Simulation summary

| compound | symmetry | system | functional | remark | result | expt. |
|---|---|---|---|---|---|---|
| (001) In$_{4}$IrLa surface | Pmma, orthorhombic | 22.3 Å slab | r²SCAN+SOC | - | vacuum work function 3.33 eV | - |
| NiIr$_{7}$Fe$_{4}$ | P-3m1, trigonal | Zn substitutional on Fe (ZnFe) (site 2 of 2), 6.25% Zn doping | OFR2 | doubtful | D(E) averaged from about 0.4 eV below to about 0.4 eV above E$_{F}$ 1.011 states/eV per atom; spin polarization ratio near the Fermi energy 2.94 %; total magnetic moment per cell 37.42 μB; largest atomic spin magnetic moment 2.609 μB | - |
| VOCl | Pmmn | sheet, 2 layers | r²SCAN+D3(BJ) | - | E$_{vac}$ − E$_{VBM}$ 5.73 eV | - |
| Pt$_{4}$Pd$_{4}$Si | Cm, monoclinic | - | r2SCAN meta-GGA | - | avg. distance from Pd to its 12 NNs 2.761 Å; avg. distance from Pt to its 12 NNs 2.757 Å | - |
| (11-20) La$_{3}$P$_{2}$S surface | P-3m1, trigonal | 6.3 Å slab | r2SCAN meta-GGA | - | E$_{surf}$ 1.30 J m-2 | - |
| ZnBa$_{2}$O$_{3}$ | C2/c, monoclinic | Y substitutional on Ba (YBa) (site 1 of 2), substituted fraction x = 1/8 | DFT (PBEsol) | doubtful: the moment doesn't fit the electron count, so bands are partly filled on this k-mesh | total magnetic moment per cell 0.625 μB; largest atomic spin magnetic moment 0.035 μB | - |
| Cu$_{3}$AsSe$_{4}$ | Pmm2, orthorhombic | - | r2SCAN meta-GGA | - | lattice constant a 4.056 Å; lattice constant b 7.879 Å; unit-cell parameter c 5.418 Å; ρ 5.576 g/cc; mean nearest-neighbour (NN) spacing 2.386 Å; avg. distance from As to its 4 NNs 2.498 Å | Cu3AsSe4 (I-42m): density 5.61 g/cm³ |
| V8Co | I4/mmm | - | MEAM (force field) | without LO-TO splitting | highest-frequency Γ mode without LO–TO splitting 285 cm-1 | - |
| SrSiV$_{2}$O$_{8}$ | P-3, trigonal | - | PET-OMAD-S (machine-learned potential) | - | volume 13.3 Å3/atom | - |
| ZnAuLa$_{2}$Si$_{2}$ | P-6m2, hexagonal | neutral Si vacancy defect (VSi) (next to 3 Zn), 24 atoms per supercell | WC | - | D(E) averaged from about 0.4 eV below to about 0.4 eV above E$_{F}$ 0.765 states/eV per atom | - |
| Al$_{2}$InNP$_{2}$ | Imm2, orthorhombic | neutral P vacancy defect (VP), 30-atom simulation cell, with respect to the elemental phases | r²SCAN+D3(BJ) | doubtful: it includes the strain energy of another functional's geometry | formation enthalpy 3.92 eV | - |
| (110) ZnBeSe$_{2}$ surface | Pmn2$_{1}$, orthorhombic | 10.2 Å slab | DFT (PBEsol) | - | calculated min. direct gap 1.840 eV | - |
| (100) PdNbTa surface | P4/nmm, tetragonal | 4.9 Å slab | HSEsol+SOC | doubtful: it includes the strain energy of another functional's geometry | E$_{surf}$ 2.81 J m-2 | - |
| RuNi$_{3}$Sr$_{2}$Ge$_{4}$ | C222, orthorhombic | - | r2SCAN meta-GGA | - | avg. distance from Ni to its 4 NNs 2.363 Å | - |
| (0001) Pd$_{6}$La$_{2}$B surface | R-3m, rhombohedral | 15.4 Å slab | DFT (PBEsol) | - | E$_{surf}$ 1.01 J m-2 | - |
| IrTaSi | Pnma, orthorhombic | Ag substitutional on Ta (AgTa), 6.25% Ag doping | r2SCAN meta-GGA | - | lattice constant a 6.399 Å; lattice constant b 3.797 Å; unit-cell parameter c 7.269 Å; doped-site bond distance d$_{avg}$, averaged over the 15 nearest neighbours 2.968 Å; ΔV$_{atom}$/V$_{atom}$ 0.324 % | - |
| CuAl2-type iron hemiboride | - | Ga substitutional on Fe (GaFe), substituted fraction x = 1/16 | HSE06 hybrid DFT | - | D(E) averaged from about 0.4 eV below to about 0.4 eV above E$_{F}$ 0.279 states/eV per atom; spin polarization ratio near the Fermi energy -14.88 %; total magnetic moment per cell 38.76 μB; largest atomic spin magnetic moment 2.909 μB | - |
| LiSrBi | Pnma | (100) surface, 16.2 Å film | HSE06 hybrid DFT | - | mean nearest-neighbour (NN) spacing 3.004 Å; vertical distance between the film's topmost and bottommost nuclei 18.44 Å; minimum interatomic distance 2.732 Å | - |
| MgCoCuO3 | Pmn21 | - | DFT (PBEsol) | doubtful | volume 9.3 Å3/atom | - |
| Heusler TiCo2Al | Fm-3m | Nb substituting for Al, 25% Nb | DFT (PBEsol) | - | D(E) averaged from about 0.4 eV below to about 0.4 eV above E$_{F}$ 0.849 states/eV per atom; spin polarization ratio near the Fermi energy 22.07 %; total magnetic moment per cell 5.17 μB; largest atomic spin magnetic moment 0.701 μB | - |
| AuAl | P4/nmm | (001) surface, 10.5 Å film | DFT (PBEsol) | doubtful | D(E) averaged from about 0.2 eV below to about 0.2 eV above E$_{F}$ 0.292 states/eV per atom | - |
| Sr4SeTe3 | Cmmm | - | r2SCAN meta-GGA | - | bulk modulus B$_{0}$ 37 GPa | - |
| CdHg2ZnS4 | I-42m | - | HSE06 hybrid DFT | - | ΔH$_{f}$ -0.56 eV/atom | - |
| Al$_{4}$GaIn$_{2}$P$_{7}$ | Imm2, orthorhombic | Tl substitutional on In (TlIn), substituted fraction x = 1/4 | MACE-MPA-0 (machine-learned potential) | - | energy of substitution 0.85 eV | - |
| ScY$_{2}$Te$_{2}$ | P4/mbm, tetragonal | - | HSE06 hybrid DFT | - | D(E) averaged from about 0.2 eV below to about 0.2 eV above E$_{F}$ 0.576 states/eV per atom | - |
| strontium dithionate | R3, rhombohedral | ultrathin sheet, 2 layers thick | rVV10 | - | E$_{vac}$ − E$_{VBM}$ 8.10 eV | - |
| TaV2N | C2/m | (010) surface, 8.7 Å film | DFT (PBEsol) | - | D(E) averaged from about 0.2 eV below to about 0.2 eV above E$_{F}$ 0.822 states/eV per atom | - |
| In5Al3As8 | Pm | neutral In-on-As antisite (site 3 of 8), 32-atom cell | r²SCAN+D3(BJ) | - | calculated E$_{gap}$ (HOMO-LUMO) 0.000 eV | - |
| Mn$_{2}$PbBr$_{6}$ | - | I substitutional on Br (IBr) (next to 3 Mn) in a sheet, substituted fraction x = 1/18 | r2SCAN meta-GGA | - | total magnetic moment per cell 30 μB; largest atomic spin magnetic moment 4.627 μB | - |
| NbLaNaKO$_{5}$ | P4/nmm, tetragonal | Mo substitutional on Nb (MoNb), substituted fraction x = 1/4 | DFT (PBEsol) | - | total magnetic moment per cell 1 μB | - |
| Ruddlesden-Popper Cd$_{2}$Rb$_{3}$Cl$_{7}$ | - | - | r²SCAN+D4 | doubtful | directional harmonic mean hole mass ⟨1/m$_{h}$*⟩⁻¹ 1.980 m_0 | - |
| Nb4Fe2NiPtSn4 | I-4 | - | r2SCAN meta-GGA | - | directional harmonic mean hole mass ⟨1/m$_{h}$*⟩⁻¹ 1.108 m_0; G$_{Hill}$ 75.89 GPa; E$_{Hill}$ 197.7 GPa; mixing energy relative to Nb$_{2}$FePtSn$_{2}$ and Nb$_{2}$FeNiSn$_{2}$ in the I-42d structure 6.072 meV/atom; Hill-averaged Poisson ratio 0.302; longitudinal sound velocity v$_{l}$ (polycrystalline) 5.401 km/s | - |